Relaxed structures from a DFT study of Ga on As's site near the interface of Al2O3 on cation-terminated In0.5Ga0.5As(001)

They can include metastable forms and reference structures, such as a clean host or a free molecule. Learned potentials proposed many of the starting structures, and made any amorphous part.

A periodic cell (Al58As47Ga29H2In28O98, charge -1, net moment 1 μB), relaxed in r2SCAN:
262
Lattice="11.849 0 0 0 11.7451 0 0.4268 0.5867 31.418" pbc="T T T"
In 6.601 5.538 0.011
In 0.455 0.137 0.064
Ga 9.135 3.15 0.09
O 7.892 10.629 0.146
Ga 2.667 3.42 0.327
In 11.41 6.609 0.311
In 6.143 0.086 0.472
Ga 2.892 9.183 0.866
Ga 8.96 9.29 0.904
As 4.275 4.926 1.548
As 7.62 1.883 1.645
As 10.216 4.739 1.689
As 1.649 1.709 1.825
As 7.46 7.548 1.755
As 1.491 7.528 1.86
As 10.524 10.84 1.885
As 4.396 10.669 2.001
In 5.85 3.385 2.991
In 11.862 3.249 3.128
Ga 8.968 0.413 3.208
Ga 2.985 6.11 3.244
Ga 8.813 6.149 3.227
In 5.972 9.018 3.307
In 11.885 9.181 3.324
Ga 2.975 0.392 3.386
As 7.598 10.602 4.634
As 4.437 1.869 4.676
As 10.263 1.87 4.708
As 1.601 4.668 4.68
As 7.471 4.668 4.668
As 4.279 7.638 4.73
As 10.253 7.621 4.668
As 1.661 10.589 4.798
In 5.994 0.312 6.099
In 11.847 0.345 6.149
Ga 2.996 3.252 6.131
In 5.925 6.172 6.144
In 11.872 6.17 6.123
Ga 8.913 9.118 6.112
Ga 8.87 3.264 6.158
Ga 2.995 9.11 6.228
As 1.632 1.8 7.602
As 7.552 1.76 7.63
As 4.336 4.699 7.619
As 10.274 4.712 7.602
As 1.609 7.617 7.637
As 7.543 7.659 7.589
As 4.395 10.602 7.605
As 10.265 10.573 7.598
Ga 3.003 0.32 9.022
Ga 8.921 6.185 9.029
Ga 8.921 0.285 9.074
In 5.929 3.22 9.066
In 11.865 3.24 9.082
Ga 2.977 6.145 9.077
In 5.952 9.11 9.077
In 11.839 9.088 9.064
As 1.614 10.605 10.442
As 4.354 1.739 10.546
As 7.564 4.705 10.469
As 4.362 7.597 10.522
As 10.29 1.739 10.554
As 1.617 4.698 10.569
As 10.278 7.593 10.551
As 7.554 10.566 10.552
Ga 8.898 3.251 11.944
Ga 2.943 9.111 11.851
In 5.988 0.316 12.025
In 11.921 0.271 12.006
Ga 2.983 3.2 11.99
In 6.018 6.153 11.974
Ga 8.901 9.059 11.98
In 11.88 6.147 12.07
As 4.331 10.493 13.329
As 4.422 4.652 13.398
As 1.609 7.771 13.418
As 10.299 10.5 13.411
As 1.621 1.769 13.506
As 7.566 1.838 13.487
As 10.25 4.625 13.48
As 7.585 7.587 13.503
Ga 3.021 6.207 14.685
In 5.884 9.063 14.843
Ga 2.973 11.899 14.784
Ga 8.962 12.013 14.794
In 11.706 3.075 15.048
In 5.945 3.275 15.027
Ga 9.005 6.144 15.003
In 11.697 8.976 15.028
Ga 1.487 4.815 15.857
As 7.545 10.589 16.153
As 4.606 1.324 16.275
As 4.41 7.503 16.331
As 1.541 10.585 16.282
As 10.277 1.464 16.518
As 7.658 4.575 16.525
As 10.428 7.336 16.657
Ga 2.869 8.968 17.529
Ga 8.82 9.011 17.471
In 6.398 6.486 17.749
In 0.382 0.42 18.05
Ga 8.894 2.849 17.984
In 6.425 11.969 18.076
Ga 3.447 1.937 18.206
In 1.851 5.61 18.216
O 1.564 7.751 18.232
O 7.35 8.204 18.402
O 1.648 2.041 18.678
O 7.896 1.505 18.94
O 4.404 3.298 19.047
H 9.683 3.699 19.009
O 3.264 9.961 18.958
O 8.779 10.179 19.081
O 4.118 0.838 19.633
O 3.462 5.982 19.591
Al 0.907 8.287 19.726
O 5.922 10.525 19.711
Al 4.718 4.793 19.846
O 6.128 5.86 19.794
O 11.306 9.229 19.844
Al 7.277 9.361 19.759
O 0.898 4.63 19.873
O 11.694 11.683 20.001
Al 10.174 10.658 20.13
Al 4.133 10.851 20.113
Al 1.235 2.931 20.157
Al 4.465 2.278 20.743
O 11.892 7.07 20.736
Al 8.055 1.473 20.762
O 11.515 2.501 20.821
O 2.292 8.326 20.874
O 6.333 2.198 20.951
O 9.624 0.53 21.109
Al 3.193 6.867 21.07
O 2.687 2.938 21.186
O 7.215 8.272 21.203
Al 0.537 5.534 21.313
Al 6.284 6.735 21.364
O 8.617 3.112 21.514
O 4.849 4.045 21.454
Al 10.924 8.433 21.49
O 9.535 9.676 21.514
Al 11.47 0.837 21.633
O 3.261 10.629 21.764
Al 10.349 3.295 21.948
O 7.414 11.915 21.943
Al 6.812 3.689 21.963
O 2.221 5.702 22.041
O 4.65 6.965 22.001
O 4.396 1.141 22.22
O 10.984 4.94 22.222
O 1.303 0.931 22.385
O 7.005 5.459 22.369
Al 2.19 9.287 22.385
Al 3.116 4.113 22.509
O 9.846 7.446 22.52
O 0.366 9.143 22.531
Al 8.44 8.622 22.561
Al 6.072 1.061 22.664
Al 9.036 11.472 22.812
Al 2.916 12.075 22.847
O 10.907 11.477 23.054
O 11.076 2.343 23.253
O 6.588 2.691 23.399
Al 10.305 6.058 23.492
O 1.629 3.784 23.625
O 2.903 8.125 23.58
O 4.204 4.776 23.748
Al 1.098 2.074 23.795
O 8.554 9.995 23.751
O 8.895 1.18 23.943
Al 3.823 6.582 23.864
O 7.591 7.714 23.868
Al 11.882 10.3 23.859
O 1.88 10.399 24.036
Al 7.311 6.007 24.067
O 8.99 5.191 24.233
O 2.852 1.333 24.351
O 11.786 6.388 24.425
O 6.245 12.192 24.403
Al 7.401 1.764 24.638
Al 1.208 5.136 24.761
O 5.302 6.825 24.776
Al 10.372 1.673 24.893
Al 2.453 9.013 25.057
O 12.149 1.417 25.222
Al 8.189 8.947 25.156
O 11.066 9.582 25.239
Al 5.099 4.662 25.28
O 6.854 4.795 25.26
O 2.653 5.984 25.267
O 6.379 9.546 25.43
O 9.51 7.578 25.556
Al 8.603 4.141 25.698
Al 11.444 7.8 25.708
O 10.304 3.36 25.756
Al 3.734 1.482 25.894
Al 5.425 8.167 25.949
Al 6.107 11.223 25.881
O 4.686 3.032 25.98
O 7.89 2.529 26.087
O 1.291 8.343 26.171
O 3.758 8.794 26.189
O 9.79 0.489 26.26
O 1.079 4.318 26.326
O 4.599 11.814 26.538
O 8.626 9.704 26.733
Al 10.319 10.51 26.727
Al 0.782 1.05 26.851
O 4.58 5.364 26.926
O 2.434 1.508 27.126
Al 11.454 3.674 27.102
Al 2.663 5.122 27.055
O 11.196 6.6 27.057
Al 9.429 6.666 27.069
O 6.644 7.463 27.079
O 12.134 11.175 27.071
O 8.817 5.036 27.228
O 6.976 12.062 27.21
Al 8.512 1.244 27.364
Al 2.633 8.124 27.58
Al 4.913 3.664 27.758
O 11.588 2.073 27.855
O 1.949 6.482 27.985
Al 5.676 6.326 28.141
Al 7.659 8.827 28.072
O 3.155 3.822 28.22
O 10.849 9.457 28.231
O 6.364 4.59 28.438
O 4.215 7.582 28.351
O 6.074 9.699 28.443
Al 5.446 12.108 28.378
O 4.949 2.094 28.488
O 8.932 2.627 28.494
Al 12.142 6.225 28.476
O 8.905 7.467 28.479
Al 12.235 10.43 28.641
Al 8.123 4.183 28.678
O 11.786 4.507 28.689
O 1.987 9.536 28.674
Al 3.114 1.966 28.775
O 9.266 12.017 28.808
O 3.741 11.902 29.145
Al 10.556 1.445 29.212
Al 5.21 8.552 29.445
Al 10.014 8.483 29.496
O 8.451 9.498 29.548
O 6.205 7.104 29.738
O 11.464 7.209 29.7
O 11.762 11.794 29.712
Al 3.044 10.477 29.765
Al 8.104 11.16 29.814
O 6.548 12.028 29.836
O 1.744 2.144 29.907
Al 0.667 3.548 30.038
O 8.541 4.716 30.305
O 10.936 2.669 30.575
O 4.176 9.366 30.587
H 4.104 3.318 30.758
O 1.482 4.693 31.072
O 10.445 8.819 31.219
O 2.132 10.793 31.229

A periodic cell (Al58As47Ga29H2In28O98, charge +1, net moment 1 μB), relaxed in r2SCAN:
262
Lattice="11.849 0 0 0 11.7451 0 0.4268 0.5867 31.418" pbc="T T T"
In 6.547 5.644 0.023
In 0.494 0.113 0.071
Ga 9.115 3.143 0.102
O 7.893 10.599 0.144
Ga 2.694 3.327 0.249
In 11.445 6.62 0.281
In 6.149 0.073 0.461
Ga 2.934 9.176 0.857
Ga 8.998 9.287 0.865
As 4.398 4.769 1.512
As 7.66 1.832 1.653
As 10.268 4.73 1.66
As 7.545 7.488 1.746
As 1.699 1.689 1.827
As 1.56 7.488 1.83
As 10.567 10.805 1.885
As 4.433 10.651 2.004
In 0.066 3.245 3.113
In 5.936 3.293 3.069
Ga 9.035 0.396 3.216
Ga 3.114 6.105 3.186
Ga 8.893 6.097 3.24
In 6.012 8.988 3.279
In 0.099 9.141 3.314
Ga 3.019 0.371 3.394
As 1.693 4.669 4.632
As 7.644 10.577 4.611
As 4.469 1.832 4.71
As 10.317 1.88 4.702
As 7.523 4.662 4.686
As 4.335 7.624 4.72
As 10.298 7.61 4.662
As 1.691 10.581 4.791
In 6.046 0.282 6.117
In 11.893 0.355 6.146
Ga 3.045 3.252 6.146
In 0.093 6.17 6.103
Ga 8.961 9.116 6.114
Ga 8.929 3.27 6.169
In 5.972 6.171 6.154
Ga 3.031 9.112 6.215
As 1.669 1.802 7.615
As 7.596 1.776 7.624
As 4.377 4.715 7.631
As 10.312 4.745 7.604
As 1.64 7.646 7.634
As 7.567 7.681 7.591
As 4.42 10.596 7.613
As 10.299 10.603 7.591
Ga 3.039 0.318 9.05
Ga 8.935 6.223 9.042
Ga 8.96 0.317 9.077
In 5.998 3.255 9.077
In 11.914 3.281 9.074
Ga 2.997 6.167 9.072
In 5.98 9.125 9.098
In 11.889 9.153 9.066
As 4.406 1.77 10.525
As 10.317 1.806 10.54
As 7.58 4.767 10.535
As 4.366 7.623 10.528
As 10.276 7.688 10.523
As 1.634 10.637 10.524
As 7.575 10.614 10.548
As 1.636 4.751 10.571
Ga 3.039 3.236 11.947
Ga 2.958 9.087 11.918
In 6.033 0.369 12.032
In 11.938 0.395 12.036
Ga 8.966 3.308 11.979
In 5.953 6.187 12.04
In 11.847 6.239 12.008
Ga 8.914 9.138 11.992
As 4.347 10.546 13.313
As 10.28 10.645 13.414
As 1.666 1.92 13.503
As 7.591 1.928 13.484
As 4.338 4.68 13.478
As 10.343 4.709 13.519
As 7.574 7.65 13.5
As 1.599 7.698 13.488
Ga 3.026 0.292 14.71
In 5.844 9.087 14.85
Ga 9.084 0.515 14.85
Ga 2.598 5.833 14.854
Ga 8.903 6.1 14.936
In 11.808 9.173 14.912
In 5.951 3.332 15.028
In 0.515 3.815 15.05
As 7.492 10.807 16.089
As 1.567 10.791 16.215
As 4.62 1.388 16.257
As 4.29 7.432 16.269
As 10.507 1.955 16.379
As 10.178 7.693 16.403
As 7.627 4.654 16.554
Ga 2.863 9.081 17.309
Ga 8.634 9.228 17.427
In 6.298 6.555 17.738
In 0.25 0.586 17.963
Ga 8.942 2.929 18.006
O 1.481 8.08 18.099
In 6.38 12.057 18.11
Ga 3.438 1.967 18.168
In 11.736 6.646 18.216
Ga 2.035 5.072 18.283
O 7.261 8.287 18.347
O 1.67 1.991 18.713
O 7.96 1.527 18.913
O 2.887 10.024 19.039
O 4.447 3.252 19.053
H 9.6 3.833 19.086
O 8.739 10.21 19.092
O 3.401 5.876 19.528
Al 1.414 9.057 19.542
O 4.133 0.805 19.569
O 5.784 10.443 19.664
Al 4.731 4.763 19.836
O 6.097 5.879 19.765
O 11.528 9.254 19.813
Al 7.218 9.361 19.772
O 1.008 4.451 19.88
O 11.699 11.687 19.921
Al 10.219 10.591 20.103
Al 4.046 10.849 20.108
Al 1.27 2.771 20.25
O 11.721 6.85 20.462
Al 8.083 1.432 20.746
Al 4.498 2.226 20.73
O 11.5 2.431 20.838
O 6.352 2.132 20.924
O 2.271 8.264 20.886
Al 3.134 6.779 21.004
O 9.634 0.446 21.104
O 2.745 2.839 21.229
Al 0.519 5.443 21.227
O 7.209 8.239 21.18
Al 11.036 8.286 21.335
O 4.887 3.998 21.434
Al 6.263 6.71 21.36
O 9.622 9.483 21.367
O 8.626 3.049 21.525
Al 11.461 0.766 21.616
O 3.186 10.579 21.732
Al 6.807 3.641 21.948
O 4.599 6.9 21.946
O 7.432 11.857 21.92
Al 10.35 3.233 21.974
O 2.177 5.645 22.006
O 4.423 1.02 22.175
O 11.024 4.857 22.226
O 7.008 5.42 22.338
O 1.297 0.9 22.359
Al 2.188 9.204 22.423
Al 3.106 4.067 22.514
O 9.926 7.356 22.472
Al 8.534 8.532 22.487
O 0.378 9.001 22.509
Al 6.09 0.988 22.659
Al 9.042 11.463 22.822
Al 2.909 12.035 22.83
O 10.92 11.388 23.002
O 11.07 2.29 23.282
O 6.583 2.633 23.379
Al 10.336 5.99 23.474
O 1.636 3.729 23.627
O 2.924 8.081 23.6
O 4.21 4.74 23.722
O 8.619 9.927 23.662
Al 1.086 2.026 23.797
Al 3.832 6.541 23.836
O 7.636 7.664 23.811
Al 11.855 10.181 23.81
O 8.905 1.136 23.96
Al 7.347 5.961 24.032
O 1.852 10.325 24.017
O 9.01 5.136 24.226
O 2.856 1.279 24.333
O 11.792 6.339 24.435
O 6.271 12.143 24.4
Al 7.402 1.736 24.638
O 5.314 6.796 24.737
Al 1.211 5.09 24.752
Al 10.369 1.661 24.932
Al 8.216 8.911 25.095
Al 2.451 8.969 25.071
O 12.148 1.402 25.24
O 6.858 4.771 25.24
O 2.66 5.936 25.248
O 11.064 9.535 25.232
Al 5.101 4.643 25.262
O 6.402 9.513 25.385
O 9.502 7.54 25.55
Al 8.594 4.124 25.721
Al 11.44 7.75 25.702
O 10.296 3.343 25.793
Al 3.74 1.45 25.882
Al 5.437 8.139 25.902
Al 6.132 11.184 25.888
O 4.679 3.012 25.966
O 7.889 2.507 26.084
O 1.288 8.303 26.182
O 3.768 8.75 26.195
O 1.08 4.288 26.328
O 9.79 12.229 26.292
O 4.617 11.788 26.529
O 8.629 9.686 26.686
Al 10.325 10.489 26.705
Al 0.785 1.026 26.86
O 4.572 5.348 26.906
Al 2.661 5.095 27.036
O 2.44 1.482 27.118
Al 11.463 3.653 27.114
Al 9.413 6.642 27.065
O 11.179 6.56 27.055
O 6.616 7.45 27.079
O 12.139 11.151 27.067
O 6.99 12.04 27.221
O 8.768 5.029 27.259
Al 8.503 1.263 27.397
Al 2.635 8.092 27.587
Al 4.9 3.648 27.746
O 11.589 2.051 27.877
O 1.951 6.45 27.978
Al 7.659 8.827 28.032
Al 5.639 6.322 28.133
O 3.148 3.8 28.215
O 10.845 9.442 28.215
O 4.202 7.555 28.387
O 6.072 9.701 28.408
Al 5.449 12.088 28.365
O 4.953 2.076 28.473
O 6.307 4.603 28.474
Al 12.143 6.203 28.462
O 8.892 7.457 28.471
O 8.839 2.66 28.551
Al 0.39 10.399 28.632
Al 8.052 4.213 28.732
O 11.784 4.49 28.699
O 1.989 9.508 28.682
Al 3.118 1.943 28.763
O 9.27 12.043 28.842
O 3.738 11.888 29.138
Al 10.6 1.399 29.248
Al 5.218 8.563 29.421
Al 10.011 8.471 29.47
O 8.449 9.496 29.519
O 6.212 7.114 29.74
O 11.458 7.186 29.684
O 11.785 11.76 29.725
Al 3.048 10.463 29.759
Al 8.102 11.154 29.806
O 6.54 12.007 29.839
O 1.75 2.126 29.914
Al 0.67 3.533 30.038
O 8.353 4.758 30.437
O 10.922 2.675 30.579
O 4.205 9.374 30.58
H 4.154 3.252 30.697
O 1.521 4.659 31.068
O 10.473 8.821 31.185
O 2.156 10.772 31.239

A periodic cell (Al58As47Ga29H2In28O98, charge +4), relaxed in r2SCAN:
262
Lattice="11.849 0 0 0 11.7451 0 0.4268 0.5867 31.418" pbc="T T T"
In 0.528 0.1 0.018
Ga 9.132 3.119 0.082
Ga 2.685 3.31 0.217
O 7.899 10.577 0.155
In 11.487 6.553 0.26
In 6.156 0.041 0.467
Ga 2.945 9.129 0.817
Ga 9.005 9.251 0.828
As 4.414 4.734 1.5
As 7.682 1.796 1.651
As 10.281 4.688 1.659
As 7.555 7.434 1.718
As 1.716 1.64 1.816
As 1.588 7.437 1.818
As 10.584 10.765 1.874
As 4.437 10.594 2
In 5.944 3.247 3.043
In 0.059 3.172 3.092
Ga 9.046 0.345 3.203
Ga 8.902 6.046 3.219
Ga 3.138 6.053 3.171
In 6.021 8.915 3.246
In 0.115 9.074 3.281
Ga 3.017 0.3 3.383
As 1.685 4.616 4.59
As 10.279 7.578 4.64
As 7.629 10.522 4.581
As 4.439 1.806 4.678
As 10.303 1.832 4.701
As 7.516 4.624 4.664
As 4.338 7.579 4.715
As 1.672 10.528 4.781
In 6.017 0.217 6.064
In 11.869 0.288 6.139
Ga 3.022 3.202 6.135
In 0.085 6.086 6.058
Ga 8.944 9.063 6.109
Ga 8.907 3.219 6.155
In 5.983 6.117 6.151
Ga 3.021 9.046 6.204
As 7.521 1.738 7.572
As 1.622 1.769 7.591
As 4.339 4.688 7.603
As 10.269 4.714 7.573
As 1.599 7.58 7.581
As 7.548 7.645 7.591
As 4.381 10.572 7.581
As 10.248 10.561 7.584
Ga 2.992 0.276 9.024
Ga 8.871 0.267 9.041
Ga 2.977 6.134 9.05
In 11.822 9.027 9.016
In 5.942 3.194 9.057
In 11.854 3.216 9.057
Ga 8.923 6.17 9.052
In 5.96 9.1 9.077
As 1.563 10.549 10.411
As 4.324 1.745 10.515
As 10.188 1.777 10.486
As 1.579 4.72 10.515
As 7.528 4.711 10.495
As 4.316 7.624 10.495
As 10.257 7.606 10.562
As 7.521 10.587 10.554
Ga 2.879 3.168 11.918
Ga 2.914 9.107 11.873
In 11.755 11.94 11.857
In 5.959 0.341 12.027
Ga 8.892 3.273 11.993
In 5.949 6.18 11.968
Ga 8.86 9.064 11.993
In 11.871 6.139 12.056
As 1.399 1.742 13.276
As 4.238 10.575 13.322
As 4.326 4.614 13.398
As 10.237 10.508 13.435
As 7.521 1.873 13.497
As 10.254 4.696 13.528
As 7.516 7.62 13.5
As 1.559 7.745 13.489
Ga 3.294 6.441 14.569
Ga 2.759 11.998 14.659
Ga 8.928 0.321 14.814
In 5.771 9.091 14.795
In 11.737 3.106 14.987
Ga 8.98 6.223 15.026
In 5.995 3.377 15.056
In 11.697 9.056 15.1
As 3.931 1.97 15.975
As 7.354 10.695 16.087
As 1.583 10.624 16.325
Ga 2.003 3.552 16.414
As 4.484 7.473 16.415
As 10.268 1.527 16.492
As 7.704 4.642 16.56
As 10.361 7.456 16.667
Ga 8.759 9.141 17.399
Ga 2.933 8.978 17.547
In 6.575 6.549 17.903
In 0.363 0.479 18.02
Ga 8.986 2.937 18.035
In 2.012 5.625 18.035
O 1.579 7.723 18.136
Ga 3.619 1.752 18.269
In 6.981 11.723 18.403
O 1.729 2.1 18.535
O 7.557 8.247 18.566
O 3.671 9.781 18.931
O 8.827 10.449 18.898
O 8.034 1.63 19.047
H 9.804 3.84 18.983
O 4.506 3.185 19.05
O 3.525 5.934 19.506
Al 0.843 8.223 19.632
O 4.239 0.718 19.659
O 0.925 4.645 19.674
Al 4.748 4.712 19.822
O 6.163 5.786 19.821
O 11.312 9.279 19.804
O 6.19 10.478 19.936
Al 7.612 9.312 20.036
O 11.719 11.749 19.961
Al 1.274 2.956 20.064
Al 10.204 10.733 20.081
Al 4.337 10.732 20.176
O 11.776 7.021 20.575
Al 4.507 2.226 20.777
O 11.568 2.538 20.792
O 2.232 8.256 20.771
Al 8.102 1.532 20.874
O 6.365 2.197 21.006
Al 3.157 6.801 20.992
O 9.641 0.501 21.121
O 2.7 2.895 21.116
Al 0.494 5.5 21.16
O 9.239 9.48 21.15
O 7.14 8.146 21.32
Al 6.223 6.652 21.408
Al 10.859 8.375 21.379
O 4.834 4.013 21.453
O 8.653 3.133 21.584
Al 11.506 0.869 21.655
O 3.312 10.534 21.729
O 2.158 5.626 21.91
Al 10.396 3.303 21.957
Al 6.813 3.686 22.029
O 4.577 6.881 21.975
O 7.457 11.972 22.033
O 4.408 1.075 22.233
O 11.001 4.949 22.189
Al 2.165 9.214 22.301
O 1.336 0.887 22.385
O 6.972 5.435 22.439
O 0.313 9.091 22.432
Al 3.1 4.089 22.463
O 9.856 7.453 22.512
Al 8.404 8.536 22.587
Al 6.071 1.054 22.743
Al 9.039 11.543 22.892
Al 2.925 11.963 22.855
O 10.899 11.404 22.976
O 11.104 2.273 23.212
O 6.573 2.69 23.462
Al 10.314 6.055 23.492
O 2.868 8.058 23.509
O 1.658 3.743 23.611
O 4.195 4.737 23.729
O 8.652 9.96 23.67
Al 1.165 2.028 23.801
Al 3.85 6.553 23.841
Al 11.877 10.234 23.788
O 1.881 10.343 23.936
O 8.918 1.212 24.013
O 7.644 7.709 23.955
Al 7.261 6.024 24.132
O 8.99 5.218 24.265
O 2.873 1.235 24.367
O 11.803 6.375 24.411
O 6.266 12.195 24.469
Al 7.404 1.781 24.71
Al 1.228 5.121 24.73
O 5.367 6.832 24.689
Al 10.402 1.709 24.936
Al 2.474 8.968 24.985
O 12.172 1.449 25.233
Al 5.106 4.54 25.239
O 2.67 5.981 25.233
Al 8.275 8.963 25.156
O 11.103 9.586 25.219
O 6.851 4.762 25.291
O 6.456 9.564 25.422
O 9.571 7.599 25.575
Al 8.614 4.16 25.723
Al 11.478 7.789 25.694
O 10.327 3.386 25.763
Al 3.751 1.412 25.909
Al 5.49 8.168 25.87
Al 6.152 11.21 25.939
O 4.704 2.957 25.986
O 7.919 2.548 26.15
O 1.327 8.342 26.142
O 3.805 8.765 26.1
O 9.829 0.52 26.304
O 1.112 4.314 26.31
O 4.635 11.778 26.605
O 8.683 9.731 26.731
Al 10.377 10.524 26.713
Al 0.801 1.062 26.858
O 4.598 5.327 26.862
Al 2.692 5.115 27.017
O 11.236 6.575 27.039
O 6.678 7.46 27.046
O 2.458 1.488 27.146
Al 11.491 3.693 27.097
Al 9.471 6.657 27.064
O 12.165 11.184 27.06
O 8.825 5.042 27.268
O 7.012 12.077 27.256
Al 8.538 1.272 27.41
Al 2.677 8.122 27.515
Al 4.924 3.656 27.748
O 11.617 2.095 27.878
O 2.005 6.483 27.955
Al 5.684 6.32 28.068
Al 7.721 8.827 28.052
O 3.17 3.823 28.217
O 10.903 9.45 28.22
O 4.262 7.585 28.295
O 6.35 4.605 28.447
Al 12.202 6.226 28.438
O 6.153 9.698 28.446
Al 5.466 12.13 28.393
O 4.976 2.108 28.52
O 8.946 7.458 28.478
O 8.931 2.663 28.584
O 2.04 9.534 28.636
Al 0.439 10.421 28.614
Al 8.094 4.21 28.713
O 11.821 4.52 28.692
Al 3.14 1.969 28.777
O 9.286 12.041 28.851
Al 10.585 1.449 29.224
O 3.764 11.92 29.19
Al 5.249 8.549 29.391
Al 10.074 8.471 29.47
O 8.516 9.486 29.553
O 6.218 7.085 29.713
O 11.522 7.194 29.676
Al 3.083 10.461 29.738
O 11.806 11.789 29.704
Al 8.118 11.141 29.8
O 1.782 2.161 29.944
O 6.561 12.012 29.858
Al 0.678 3.553 30.025
O 8.366 4.738 30.438
O 10.947 2.688 30.588
O 4.224 9.347 30.556
H 4.179 3.258 30.699
O 1.512 4.67 31.095
O 10.509 8.767 31.211
O 2.164 10.733 31.222
In 6.986 6.192 31.388
